Computed values

compound, space group, method, volume [Å³/atom]
orthorhombic ordered InP0.75As0.25, Amm2, GFN1-xTB (tight binding), 26.9